PET-OMat-S (machine-learned potential) run on CoFeNiPd (space group P4mm, No. 99), (110)-oriented surface, thickness t = 3.6 Å finished: surface energy = 1.98 J/m2
DFT-HSE06 run on CuMg4Rh3 (space group I4/mmm, No. 139), (100)-oriented surface, thickness t = 10.9 Å (remark: doubtful: it includes the strain energy of another functional's geometry) finished: surface energy = 1.49 J/m2